Simulation summary

Q: What does DFT-r2SCAN give for Ag$_{2}$GeSTe$_{2}$ (Cmc2$_{1}$, no. 36) (uniaxially strained by -0.8% along [100])?
A: The longest distance from Ag to its first shell of neighbours is 2.871 Å and the mean transverse strain is 0.294 %.

Q: What does SCAN+rVV10 give for Cd$_{3}$Zn$_{3}$S$_{2}$Te$_{4}$ (P3m1, no. 156)?
A: The hole mass (harmonic mean over directions) is 0.258 m_e.

Q: What does PET-MAD-S 1.6+D3(BJ) (machine-learned potential) give for Na$_{2}$HI (P4/mmm, no. 123)?
A: The volume is 26.6 Å³/atom.

Q: What does DFT-r2SCAN give for In3P2As (P-4m2) (P-4m2 order with 22% unlike pairs)?
A: The formation energy is -0.37 eV/atom.

Q: What does HSE03 give for Ta$_{2}$IrAl$_{5}$ (C2/m, no. 12)?
A: The volume is 15.8 Å³/atom.

Q: What does r2SCAN-L give for YbScRh$_{2}$Te$_{2}$ (P$\bar{4}$m2, no. 115) (under biaxial strain of +0.5% in the (001) plane) (remark: 4f levels left out)?
A: The calculated band gap is 0.00 eV.

Task: estimate the DFT-HSE06 result for MgSnSi$_{2}$O$_{6}$ (R$\bar{3}$, no. 148) (R3 site ordering, fraction of unlike pairs = 25%).
Answer: calculated band gap 2.76 eV

Q: What does DFT-r2SCAN give for In$_{2}$O$_{3}$ (Cmc2$_{1}$, no. 36) (under biaxial strain of -3% in the (001) plane)?
A: The energy relative to the unstrained cell is 10.17 meV/atom and the mean in-plane stress, positive in tension is -2.643 GPa.

Task: estimate the PET-OMat-S (machine-learned potential) result for CoAl3 (P63/mmc) (+0.75% uniaxial strain along [0001]).
Answer: energy relative to the unstrained cell 0.548 meV/atom and uniaxial stress, positive in tension 1.632 GPa

Task: estimate the RS-DDH result for PtSe$_{2}$O$_{8}$ (C2/m, no. 12).
Answer: calculated band gap 4.44 eV

Task: estimate the vdW-DF-cx result for InGa$_{6}$As$_{5}$Bi$_{2}$ (Imm2, no. 44) (remark: doubtful: it includes the strain energy of another functional's geometry).
Answer: formation energy -0.16 eV/atom

Q: What does DFT-PBEsol give for Sr$_{9}$Cd$_{4}$Bi$_{9}$ (Pbam, no. 55) (under biaxial strain of -1% in the (010) plane)?
A: The volume is 33.3 Å³/atom.

Q: What does HSE06+D3 give for PF$_{3}$ (Ama2, no. 40)?
A: The onset of strong absorption (10 per μm) is 7.560 eV, the reflectance at 589 nm is 2.469 %, the refractive index at 589 nm is 1.373, the extinction coefficient at 589 nm is 0.000, the refractive index at 193 nm is 1.550 and the extinction coefficient at 193 nm is 0.000.

Q: What does GW (G0W0 from r2SCAN) give for a sheet of Ge$_{2}$Bi$_{2}$S$_{5}$?
A: The calculated band gap is 1.08 eV.

Q: What does PET-OMat-S+D3(BJ) (machine-learned potential) give for half-Heusler YNiBi (F-43m) (remark: without LO-TO splitting)?
A: The highest zone-center phonon frequency is 188 cm-1.

Task: estimate the DFT-r2SCAN result for Ge2SiC2 (C2/m).
Answer: volume 13.7 Å³/atom